DFT results

- cubic AlMo3 [Pm-3n, No. 223], randomly distributed substitutional Mo on Al sites, Al-site fraction 25%, overall site fraction 6.2/100, no phonons, direction-averaged: PBEsol + Kubo-Greenwood (remark: not checked against measurements) residual resistivity 90.9 μΩ cm, residual resistivity per defect concentration 15 μΩ cm per % of sites
- hexagonal VSi2 (vanadium disilicide) [P6_222, No. 180], randomly distributed substitutional Si on V sites, V-site fraction 10%, overall site fraction 3.2/100, no phonons, direction-averaged: LDA + Kubo-Greenwood on PBEsol geometries (remark: not checked against measurements; the host has few or slow carriers, so it may be off severalfold) residual resistivity 152 μΩ cm, residual resistivity per defect concentration 48 μΩ cm per % of sites
- OsSi [Pm-3m], randomly placed Os vacancies, 6.1 per 100 lattice sites, or 12% of the Os sites, atoms at rest, averaged over directions: r2SCAN + Kubo-Greenwood on PBEsol geometries (remark: not checked against measurements; spin-orbit coupling, which is left out, would probably raise it) residual resistivity 42.4 μΩ cm, residual resistivity per defect concentration 6.9 μΩ cm per % of sites
- trigonal Al3Pt2 [P-3m1, No. 164], randomly distributed substitutional Al on Pt sites, Pt-site fraction 15%, overall site fraction 6.0/100, no phonons, direction-averaged: LDA + Kubo-Greenwood on PBEsol geometries (remark: not checked against measurements) residual resistivity 74.8 μΩ cm, residual resistivity per defect concentration 12 μΩ cm per % of sites
- cubic RuAl (ruthenium aluminide) [Pm-3m, No. 221], randomly distributed substitutional W on Al sites, Al-site fraction 6%, overall site fraction 2.8/100, no phonons, direction-averaged: LDA + Kubo-Greenwood on PBEsol geometries (remark: not checked against measurements) residual resistivity 13.5 μΩ cm, residual resistivity per defect concentration 4.8 μΩ cm per % of sites
- tetragonal Al3Hf [I4/mmm, No. 139], Hf lattice sites left vacant at random, D0₂₂-type, defect concentration 25% on the hafnium sublattice, 6.2 per 100 sites overall, no phonons, direction-averaged: PBEsol + Kubo-Greenwood (remark: not checked against measurements) residual resistivity 121 μΩ cm, residual resistivity per defect concentration 19 μΩ cm per % of sites
- a-Ir80O20, melt-quench model, fixed atomic positions: r2SCAN + Kubo-Greenwood on PBEsol geometries (remark: this method missed its lab check on glasses; its elements have begun to separate, so it may depend on the cell's size; a learned potential made the glass) residual resistivity 122 μΩ cm
- orthorhombic Ni2Si (dinickel silicide) [Pnma, No. 62], Ni lattice sites left vacant at random, Ni-site fraction 5%, overall site fraction 3.1/100, no phonons, direction-averaged: r2SCAN + Kubo-Greenwood on PBEsol geometries (remark: not checked against measurements; the extrapolation to zero broadening is over 20% unsure; may be somewhat high, as the method gives the perfect crystal a resistivity too) residual resistivity 29.2 μΩ cm, residual resistivity per defect concentration 9.3 μΩ cm per % of sites
- hexagonal NbSi2 (niobium disilicide) [P6_222, No. 180], chemical (antisite) disorder, direction-averaged, atomic motion neglected, long-range order 0.90, ordered limit 1, random limit 0: PBEsol + Kubo-Greenwood (remark: not checked against measurements) residual resistivity 151 μΩ cm
- amorphous ZrN, melt-quenched, atoms at rest: LDA + Kubo-Greenwood on PBEsol geometries (remark: the same calculation in r2SCAN missed its lab check on glasses; the true value may be far higher, owing to localization; a learned potential made the glass) residual resistivity 311 μΩ cm
- cubic AlPd [P2_13, No. 198], Al lattice sites left vacant at random, Al-site fraction 12%, overall site fraction 6.2/100, no phonons, direction-averaged: PBEsol + Kubo-Greenwood (remark: not checked against measurements) residual resistivity 66.8 μΩ cm, residual resistivity per defect concentration 11 μΩ cm per % of sites
- hexagonal Ti (titanium) [P6_3/mmc, No. 194], randomly distributed B interstitials, mean over directions with stationary atoms, 12.0 defects for every 100 sites of the host lattice: LDA + Kubo-Greenwood on PBEsol geometries (remark: not checked against measurements; the lattice partly rebuilt itself on relaxing; a cell changed shape, which a film might not allow) residual resistivity 159 μΩ cm, residual resistivity per defect concentration 13 μΩ cm per % of sites
- Ta2Si [I4/mcm], randomly placed Ta vacancies, 6.2 per 100 lattice sites, or 9% of the Ta sites, atoms at rest, averaged over directions: LDA + Kubo-Greenwood on PBEsol geometries (remark: not checked against measurements; spin-orbit coupling, which is left out, would probably raise it) residual resistivity 129 μΩ cm, residual resistivity per defect concentration 21 μΩ cm per % of sites
- TiC [Fm-3m], randomly placed Ti vacancies, 2.9 per 100 lattice sites, or 6% of the Ti sites, atoms at rest, averaged over directions: PBEsol + Kubo-Greenwood (remark: not checked against measurements) residual resistivity 93.3 μΩ cm, residual resistivity per defect concentration 32 μΩ cm per % of sites
- cubic NiAl (nickel monoaluminide) [Pm-3m, No. 221], randomly distributed N interstitials, mean over directions with stationary atoms, 2.8 defects for every 100 sites of the host lattice: r2SCAN + Kubo-Greenwood on PBEsol geometries (remark: not checked against measurements) residual resistivity 39.9 μΩ cm, residual resistivity per defect concentration 14 μΩ cm per % of sites
- orthorhombic AlHf [Cmcm, No. 63], randomly distributed substitutional Hf on Al sites, Al-site fraction 12%, overall site fraction 6.2/100, no phonons, direction-averaged: LDA + Kubo-Greenwood on PBEsol geometries (remark: not checked against measurements) residual resistivity 119 μΩ cm, residual resistivity per defect concentration 19 μΩ cm per % of sites